r²SCAN predicts that IrZnRa2O6 (Fm-3m) has an avg. Bader vol. (Ra) of 23.4 Å³, an avg. Bader vol. (Zn) of 8.9 Å³, an avg. Bader vol. (Ir) of 10.5 Å³ and an avg. Bader vol. (O) of 12.1 Å³.

r²SCAN gives TaTi2Si2 (P4/mbm) an elastic stiffness constant C11 of 376 GPa, an elastic stiffness constant C12 of 93.1 GPa, an elastic stiffness constant C13 of 113 GPa, an elastic stiffness constant C33 of 224 GPa, an elastic stiffness constant C44 of 132 GPa and an elastic stiffness constant C66 of 123 GPa.